Relaxed structures from a DFT study of CH3NC(CH3)NCH2 adsorbed on Co/Si-terminated CoSi2(110)

They can include metastable forms and reference structures, such as a clean host or a free molecule. Learned potentials proposed many of the starting structures, and made any amorphous part.

A slab (C4Co30H8N2Si60), relaxed in rev-vdW-DF2 with the first 54 atoms held:
104
Lattice="11.3475 0 0 -3.7825 10.6985 0 0 0 25" pbc="T T F"
Co 0 0 6
Si 6.935 0.446 6
Si 9.456 1.337 6
Co 5.043 1.783 6
Si 0.63 2.229 6
Si 3.152 3.12 6
Co -1.261 3.566 6
Si 5.674 4.012 6
Si 8.195 4.904 6
Co 3.783 5.349 6
Si -0.63 5.795 6
Si 1.891 6.687 6
Co -2.522 7.132 6
Si 4.413 7.578 6
Si 6.935 8.47 6
Co 2.522 8.915 6
Si -1.891 9.361 6
Si 0.63 10.253 6
Si 1.261 0.446 7.891
Co 8.195 0.892 7.891
Si 3.783 1.337 7.891
Si 6.304 2.229 7.891
Co 1.891 2.675 7.891
Si 8.826 3.12 7.891
Si 0 4.012 7.891
Co 6.935 4.458 7.891
Si 2.522 4.904 7.891
Si 5.043 5.795 7.891
Co 0.63 6.241 7.891
Si 7.565 6.687 7.891
Si -1.261 7.578 7.891
Co 5.674 8.024 7.891
Si 1.261 8.47 7.891
Si 3.782 9.361 7.891
Co -0.63 9.807 7.891
Si 6.304 10.253 7.891
Co 0 0 9.783
Si 6.935 0.446 9.783
Si 9.456 1.337 9.783
Co 5.043 1.783 9.783
Si 0.63 2.229 9.783
Si 3.152 3.12 9.783
Co -1.261 3.566 9.783
Si 5.674 4.012 9.783
Si 8.195 4.904 9.783
Co 3.783 5.349 9.783
Si -0.63 5.795 9.783
Si 1.891 6.687 9.783
Co -2.522 7.132 9.783
Si 4.413 7.578 9.783
Si 6.935 8.47 9.783
Co 2.522 8.915 9.783
Si -1.891 9.361 9.783
Si 0.63 10.253 9.783
Co 8.244 0.891 11.604
Si 5.072 5.817 11.626
Co 5.651 8.042 11.612
Co -0.66 9.803 11.592
Si 3.795 1.307 11.719
Si 6.344 2.209 11.667
Si 8.825 3.122 11.666
Si 0.016 4.044 11.678
Co 6.917 4.455 11.651
Si 2.531 4.905 11.711
Co 0.649 6.273 11.66
Si 7.556 6.694 11.682
Si -1.283 7.571 11.698
Si 1.253 8.519 11.703
Si 3.769 9.395 11.691
Si 6.349 10.255 11.742
Si 1.224 0.414 11.751
Co 1.9 2.664 11.759
Co 5.194 1.604 13.524
Si 0.561 2.151 13.512
Si 3.332 3.156 13.529
Co 10.062 3.564 13.498
Si 8.197 4.925 13.52
Co 3.896 5.451 13.468
Si -0.668 5.789 13.511
Si 1.984 6.795 13.498
Si 6.828 8.39 13.533
Si -1.831 9.341 13.534
Si 7.206 0.517 13.649
Si 9.46 1.339 13.575
Si 5.687 3.913 13.586
Co 8.781 7.155 13.568
Si 4.366 7.708 13.577
Co 2.48 9.117 13.568
Si 0.432 10.206 13.62
Co 7.544 10.582 13.712
N 1.353 2.129 15.133
C 2.509 3.001 15.287
N 0.258 0.186 15.629
H 2.231 4.012 15.639
H 3.256 2.576 15.974
C 0.959 1.215 16.06
H 7.713 8.949 16.435
H 6.168 9.818 16.353
C 7.24 9.936 16.571
C 1.308 1.435 17.506
H 1.884 2.356 17.634
H 7.355 10.242 17.619
H 1.891 0.595 17.911
H 0.392 1.527 18.107

A slab (C4Co30H8N2Si60), relaxed in rev-vdW-DF2 with the first 54 atoms held:
104
Lattice="11.3475 0 0 -3.7825 10.6985 0 0 0 25" pbc="T T F"
Co 0 0 6
Si 6.935 0.446 6
Si 9.456 1.337 6
Co 5.043 1.783 6
Si 0.63 2.229 6
Si 3.152 3.12 6
Co -1.261 3.566 6
Si 5.674 4.012 6
Si 8.195 4.904 6
Co 3.783 5.349 6
Si -0.63 5.795 6
Si 1.891 6.687 6
Co -2.522 7.132 6
Si 4.413 7.578 6
Si 6.935 8.47 6
Co 2.522 8.915 6
Si -1.891 9.361 6
Si 0.63 10.253 6
Si 1.261 0.446 7.891
Co 8.195 0.892 7.891
Si 3.783 1.337 7.891
Si 6.304 2.229 7.891
Co 1.891 2.675 7.891
Si 8.826 3.12 7.891
Si 0 4.012 7.891
Co 6.935 4.458 7.891
Si 2.522 4.904 7.891
Si 5.043 5.795 7.891
Co 0.63 6.241 7.891
Si 7.565 6.687 7.891
Si -1.261 7.578 7.891
Co 5.674 8.024 7.891
Si 1.261 8.47 7.891
Si 3.782 9.361 7.891
Co -0.63 9.807 7.891
Si 6.304 10.253 7.891
Co 0 0 9.783
Si 6.935 0.446 9.783
Si 9.456 1.337 9.783
Co 5.043 1.783 9.783
Si 0.63 2.229 9.783
Si 3.152 3.12 9.783
Co -1.261 3.566 9.783
Si 5.674 4.012 9.783
Si 8.195 4.904 9.783
Co 3.783 5.349 9.783
Si -0.63 5.795 9.783
Si 1.891 6.687 9.783
Co -2.522 7.132 9.783
Si 4.413 7.578 9.783
Si 6.935 8.47 9.783
Co 2.522 8.915 9.783
Si -1.891 9.361 9.783
Si 0.63 10.253 9.783
Co 8.199 0.876 11.616
Si 6.348 2.242 11.627
Co 6.924 4.454 11.626
Si 5.08 5.821 11.641
Co 0.616 6.241 11.6
Co 5.7 8.024 11.591
Si 1.25 0.457 11.707
Si 3.802 1.361 11.722
Co 1.918 2.703 11.748
Si 8.821 3.113 11.687
Si -0.012 4.027 11.694
Si 2.518 4.947 11.705
Si 7.586 6.672 11.683
Si -1.252 7.552 11.668
Si 1.273 8.459 11.696
Si 3.814 9.342 11.673
Si 6.316 10.258 11.685
Co -0.644 9.823 11.779
Si 9.433 1.316 13.547
Co 5.197 1.84 13.482
Si 0.534 2.151 13.496
Si 3.367 3.342 13.493
Co 10.055 3.558 13.541
Si 8.145 4.88 13.547
Co 3.816 5.678 13.486
Co -2.485 7.09 13.539
Si 6.966 8.404 13.5
Si 0.855 10.291 13.471
Si 7.015 0.371 13.57
Si 5.687 4.177 13.632
Si -0.597 5.774 13.574
Si 1.721 6.655 13.564
Co 2.647 8.774 13.552
Si -1.938 9.283 13.57
Co 7.5 10.661 13.575
Si 4.705 7.76 13.707
N 1.664 1.967 15.015
N -2.518 10.371 15.095
C 2.45 3.17 15.202
H 1.763 4.023 15.309
C 1.994 0.801 15.513
H 7.902 8.649 15.907
H 3.129 3.137 16.062
H 3.921 1.296 16.334
C -2.978 9.574 16.267
C 3.059 0.657 16.562
H -0.362 10.321 16.608
H 7.622 10.157 16.827
H -2.145 9.297 16.929
H 2.67 0.942 17.555

A slab (C4Co30H8N2Si60), relaxed in rev-vdW-DF2 with the first 54 atoms held:
104
Lattice="11.3475 0 0 -3.7825 10.6985 0 0 0 25" pbc="T T F"
Co 0 0 6
Si 6.935 0.446 6
Si 9.456 1.337 6
Co 5.043 1.783 6
Si 0.63 2.229 6
Si 3.152 3.12 6
Co -1.261 3.566 6
Si 5.674 4.012 6
Si 8.195 4.904 6
Co 3.783 5.349 6
Si -0.63 5.795 6
Si 1.891 6.687 6
Co -2.522 7.132 6
Si 4.413 7.578 6
Si 6.935 8.47 6
Co 2.522 8.915 6
Si -1.891 9.361 6
Si 0.63 10.253 6
Si 1.261 0.446 7.891
Co 8.195 0.892 7.891
Si 3.783 1.337 7.891
Si 6.304 2.229 7.891
Co 1.891 2.675 7.891
Si 8.826 3.12 7.891
Si 0 4.012 7.891
Co 6.935 4.458 7.891
Si 2.522 4.904 7.891
Si 5.043 5.795 7.891
Co 0.63 6.241 7.891
Si 7.565 6.687 7.891
Si -1.261 7.578 7.891
Co 5.674 8.024 7.891
Si 1.261 8.47 7.891
Si 3.782 9.361 7.891
Co -0.63 9.807 7.891
Si 6.304 10.253 7.891
Co 0 0 9.783
Si 6.935 0.446 9.783
Si 9.456 1.337 9.783
Co 5.043 1.783 9.783
Si 0.63 2.229 9.783
Si 3.152 3.12 9.783
Co -1.261 3.566 9.783
Si 5.674 4.012 9.783
Si 8.195 4.904 9.783
Co 3.783 5.349 9.783
Si -0.63 5.795 9.783
Si 1.891 6.687 9.783
Co -2.522 7.132 9.783
Si 4.413 7.578 9.783
Si 6.935 8.47 9.783
Co 2.522 8.915 9.783
Si -1.891 9.361 9.783
Si 0.63 10.253 9.783
Si 3.731 1.342 11.65
Co 1.853 2.662 11.587
Co 6.974 4.487 11.593
Co 0.655 6.242 11.614
Co -0.597 9.803 11.62
Si 1.268 0.419 11.681
Si 6.282 2.3 11.664
Si 8.835 3.136 11.689
Si -0.013 4.032 11.692
Si 2.498 4.87 11.657
Si 5.062 5.748 11.681
Si 7.602 6.692 11.704
Si -1.222 7.581 11.694
Si 1.301 8.465 11.731
Si 3.765 9.356 11.712
Si 6.281 10.243 11.676
Co 8.138 0.889 11.763
Co 5.623 7.991 11.779
Si 9.569 1.383 13.448
Si 7.095 8.498 13.417
Co 4.85 2.062 13.477
Co -1.262 3.619 13.549
Si 8.187 4.917 13.545
Co 3.819 5.021 13.49
Si 0.601 10.359 13.539
Co -3.756 10.687 13.539
Si 6.685 0.625 13.558
Si 0.601 2.239 13.553
Si 5.9 4.075 13.596
Si -0.478 5.839 13.594
Si 1.931 6.563 13.575
Co -2.433 7.13 13.569
Si 4.314 7.297 13.631
Co 2.595 8.88 13.607
Si -1.786 9.383 13.578
Si 2.799 3.001 13.714
N 3.54 9.495 15.196
N 4.878 7.643 15.345
C 7.128 0.23 15.396
H 5.935 5.856 15.573
H 7.996 0.757 15.821
C 4.48 8.835 15.851
H 6.233 0.436 16.009
C 5.717 6.761 16.153
H 6.677 7.235 16.413
H 6.154 9.665 16.912
H 5.195 6.455 17.074
C 5.113 9.358 17.106
H 4.561 10.215 17.504
H 5.139 8.575 17.876
